DFT results

Task: estimate the detailed balance with unit sticking on RPBE//rev-vdW-DF2 result for AlH(CH3)I adsorbed on Al/Sc-terminated Al3Sc(111) (remark: the same calculation in rev-vdW-DF2 missed its lab check on binding energies; some starts fell apart, so it may be short-lived).
Answer: log10 of the desorption rate constant in s⁻¹ (200 °C) 6.1, log10 of the desorption rate constant in s⁻¹ (300 °C) 8.0 and log10 of the desorption rate constant in s⁻¹ (400 °C) 9.4

Q: What does detailed balance with unit sticking on r²SCAN+rVV10//rev-vdW-DF2 give for I2 on Si-terminated TaSi2(10-12) (remark: the same calculation in rev-vdW-DF2 missed its lab check on binding energies)?
A: The log10 of the desorption rate constant in s⁻¹ (200 °C) is 8.1, the log10 of the desorption rate constant in s⁻¹ (300 °C) is 9.3 and the log10 of the desorption rate constant in s⁻¹ (400 °C) is 10.1.

Q: What does detailed balance with unit sticking on rev-vdW-DF2 give for CH2CHCHCH2 adsorbed on Rh(211) (remark: this method missed its lab check on binding energies)?
A: The log10 of the desorption rate constant in s⁻¹ (200 °C) is -12.6, the log10 of the desorption rate constant in s⁻¹ (300 °C) is -7.4 and the log10 of the desorption rate constant in s⁻¹ (400 °C) is -3.7.

Task: estimate the detailed balance with unit sticking on r²SCAN+rVV10//rev-vdW-DF2 result for RuO3 on Al-terminated RuAl(100) (remark: the same calculation in rev-vdW-DF2 missed its lab check on binding energies).
Answer: log10 of the desorption rate constant in s⁻¹ (200 °C) -54.1, log10 of the desorption rate constant in s⁻¹ (300 °C) -41.4 and log10 of the desorption rate constant in s⁻¹ (400 °C) -32.5

Task: estimate the detailed balance with unit sticking on r²SCAN+rVV10//rev-vdW-DF2 result for CH3CCH adsorbed on Ni(111) (remark: the same calculation in rev-vdW-DF2 missed its lab check on binding energies).
Answer: log10 of the desorption rate constant in s⁻¹ (200 °C) -12.8, log10 of the desorption rate constant in s⁻¹ (300 °C) -7.6 and log10 of the desorption rate constant in s⁻¹ (400 °C) -3.9

Task: estimate the detailed balance with unit sticking on optB88-vdW//rev-vdW-DF2 result for SiH2F2 on Si-terminated Mo3Si(110) (remark: the same calculation in rev-vdW-DF2 missed its lab check on binding energies).
Answer: log10 of the desorption rate constant in s⁻¹ (200 °C) 3.4, log10 of the desorption rate constant in s⁻¹ (300 °C) 5.8 and log10 of the desorption rate constant in s⁻¹ (400 °C) 7.4

Task: estimate the detailed balance with unit sticking on rev-vdW-DF2 result for CpH adsorbed on Mo/Si-terminated tetragonal MoSi2(110) (remark: this method missed its lab check on binding energies).
Answer: log10 of the desorption rate constant in s⁻¹ (200 °C) 0.1, log10 of the desorption rate constant in s⁻¹ (300 °C) 3.3 and log10 of the desorption rate constant in s⁻¹ (400 °C) 5.5

Task: estimate the detailed balance with unit sticking on r²SCAN+rVV10//rev-vdW-DF2 result for CO on Si-terminated Mo5Si3(110) (remark: the same calculation in rev-vdW-DF2 missed its lab check on binding energies).
Answer: log10 of the desorption rate constant in s⁻¹ (200 °C) -1.8, log10 of the desorption rate constant in s⁻¹ (300 °C) 1.2 and log10 of the desorption rate constant in s⁻¹ (400 °C) 3.3

Q: What does detailed balance with unit sticking on rev-vdW-DF2 give for chd adsorbed on Si/Ti-terminated C54-TiSi2(131) (axes a < b < c) (chd: 1,3-cyclohexadiene) (remark: this method missed its lab check on binding energies)?
A: The log10 of the desorption rate constant in s⁻¹ (200 °C) is -1.1, the log10 of the desorption rate constant in s⁻¹ (300 °C) is 2.2 and the log10 of the desorption rate constant in s⁻¹ (400 °C) is 4.4.

Task: estimate the detailed balance with unit sticking on rev-vdW-DF2 result for the C2H4/Ru(0001) adsorption system (remark: this method missed its lab check on binding energies).
Answer: log10 of the desorption rate constant in s⁻¹ (200 °C) 1.4, log10 of the desorption rate constant in s⁻¹ (300 °C) 4.1 and log10 of the desorption rate constant in s⁻¹ (400 °C) 6.0

Q: What does detailed balance with unit sticking on r²SCAN+rVV10//rev-vdW-DF2 give for CH4 adsorbed on Si-terminated NiSi2(111) (remark: the same calculation in rev-vdW-DF2 missed its lab check on binding energies)?
A: The log10 of the desorption rate constant in s⁻¹ (200 °C) is 11.3, the log10 of the desorption rate constant in s⁻¹ (300 °C) is 11.3 and the log10 of the desorption rate constant in s⁻¹ (400 °C) is 11.3.

Q: What does detailed balance with unit sticking on rev-vdW-DF2 give for SiH3N(CH3)2 adsorbed on Si-terminated ZrSi2(021) (axes c < a < b) (remark: this method missed its lab check on binding energies)?
A: The log10 of the desorption rate constant in s⁻¹ (200 °C) is 6.8, the log10 of the desorption rate constant in s⁻¹ (300 °C) is 8.9 and the log10 of the desorption rate constant in s⁻¹ (400 °C) is 10.3.

Task: estimate the detailed balance with unit sticking on optB88-vdW//rev-vdW-DF2 result for the SiH4/Mo(111) adsorption system (remark: the same calculation in rev-vdW-DF2 missed its lab check on binding energies; some starts fell apart, so it may be short-lived).
Answer: log10 of the desorption rate constant in s⁻¹ (200 °C) 1.1, log10 of the desorption rate constant in s⁻¹ (300 °C) 3.5 and log10 of the desorption rate constant in s⁻¹ (400 °C) 5.1

Q: What does detailed balance with unit sticking on rev-vdW-DF2 give for Al(CH3)3 adsorbed on IrAl(110) exposing both Al and Ir atoms (remark: this method missed its lab check on binding energies; a bond is so stretched that an adsorbate may be little more than its pieces; some starts fell apart, so it may be short-lived)?
A: The log10 of the desorption rate constant in s⁻¹ (200 °C) is -1.0, the log10 of the desorption rate constant in s⁻¹ (300 °C) is 2.1 and the log10 of the desorption rate constant in s⁻¹ (400 °C) is 4.3.

Q: What does detailed balance with unit sticking on rev-vdW-DF2 give for Co(tmeda)Cl2 adsorbed on Si-terminated CoSi2(111) (tmeda: tetramethylethylenediamine) (remark: this method missed its lab check on binding energies; some starts fell apart, so it may be short-lived)?
A: The log10 of the desorption rate constant in s⁻¹ (200 °C) is -2.5, the log10 of the desorption rate constant in s⁻¹ (300 °C) is 1.0 and the log10 of the desorption rate constant in s⁻¹ (400 °C) is 3.4.

Task: estimate the detailed balance with unit sticking on r²SCAN+rVV10//rev-vdW-DF2 result for the cyclo-CH(SiI3)CHCHCHCH adsorption structure on NiSi(111) with Ni/Si surface termination (remark: the same calculation in rev-vdW-DF2 missed its lab check on binding energies).
Answer: log10 of the desorption rate constant in s⁻¹ (200 °C) -4.8, log10 of the desorption rate constant in s⁻¹ (300 °C) -0.5 and log10 of the desorption rate constant in s⁻¹ (400 °C) 2.6

Task: estimate the detailed balance with unit sticking on optB88-vdW//rev-vdW-DF2 result for AlH2F adsorbed on CoAl(110) exposing both Al and Co atoms (remark: the same calculation in rev-vdW-DF2 missed its lab check on binding energies).
Answer: log10 of the desorption rate constant in s⁻¹ (200 °C) -18.0, log10 of the desorption rate constant in s⁻¹ (300 °C) -12.1 and log10 of the desorption rate constant in s⁻¹ (400 °C) -8.0

Q: What does detailed balance with unit sticking on optB88-vdW//rev-vdW-DF2 give for Cu(acac)2 adsorbed on Al-terminated θ-CuAl2(001) (acac: acetylacetonate) (remark: the same calculation in rev-vdW-DF2 missed its lab check on binding energies; a bond is so stretched that an adsorbate may be little more than its pieces)?
A: The log10 of the desorption rate constant in s⁻¹ (200 °C) is -30.6, the log10 of the desorption rate constant in s⁻¹ (300 °C) is -21.8 and the log10 of the desorption rate constant in s⁻¹ (400 °C) is -15.7.

Q: What does detailed balance with unit sticking on rev-vdW-DF2 give for NH3 adsorbed on NiAl(110) exposing both Al and Ni atoms (remark: this method missed its lab check on binding energies)?
A: The log10 of the desorption rate constant in s⁻¹ (200 °C) is 6.7, the log10 of the desorption rate constant in s⁻¹ (300 °C) is 8.1 and the log10 of the desorption rate constant in s⁻¹ (400 °C) is 9.1.

Task: estimate the detailed balance with unit sticking on r²SCAN+rVV10//rev-vdW-DF2 result for AlH(CH3)I on Al-terminated Al3Ta(110) (remark: the same calculation in rev-vdW-DF2 missed its lab check on binding energies).
Answer: log10 of the desorption rate constant in s⁻¹ (200 °C) -6.2, log10 of the desorption rate constant in s⁻¹ (300 °C) -2.1 and log10 of the desorption rate constant in s⁻¹ (400 °C) 0.8

Task: estimate the detailed balance with unit sticking on optB88-vdW//rev-vdW-DF2 result for the HCHO–ScSi(010) adsorption system (scandium/silicon surface termination, Miller indices in the c < a < b setting) (remark: the same calculation in rev-vdW-DF2 missed its lab check on binding energies).
Answer: log10 of the desorption rate constant in s⁻¹ (200 °C) -6.4, log10 of the desorption rate constant in s⁻¹ (300 °C) -2.4 and log10 of the desorption rate constant in s⁻¹ (400 °C) 0.4

Task: estimate the detailed balance with unit sticking on r²SCAN+rVV10//rev-vdW-DF2 result for the AlH2Cl/Cu(111) adsorption system (remark: the same calculation in rev-vdW-DF2 missed its lab check on binding energies).
Answer: log10 of the desorption rate constant in s⁻¹ (200 °C) -5.2, log10 of the desorption rate constant in s⁻¹ (300 °C) -1.4 and log10 of the desorption rate constant in s⁻¹ (400 °C) 1.2

Q: What does detailed balance with unit sticking on optB88-vdW//rev-vdW-DF2 give for CH3NH2 adsorbed on Si-terminated IrSi(011) (axes b < a < c) (remark: the same calculation in rev-vdW-DF2 missed its lab check on binding energies)?
A: The log10 of the desorption rate constant in s⁻¹ (200 °C) is 1.5, the log10 of the desorption rate constant in s⁻¹ (300 °C) is 4.1 and the log10 of the desorption rate constant in s⁻¹ (400 °C) is 5.9.

Task: estimate the detailed balance with unit sticking on r²SCAN+rVV10//rev-vdW-DF2 result for AlF3 adsorbed on RhAl(110) exposing both Al and Rh atoms (remark: the same calculation in rev-vdW-DF2 missed its lab check on binding energies).
Answer: log10 of the desorption rate constant in s⁻¹ (200 °C) -6.8, log10 of the desorption rate constant in s⁻¹ (300 °C) -2.8 and log10 of the desorption rate constant in s⁻¹ (400 °C) 0.1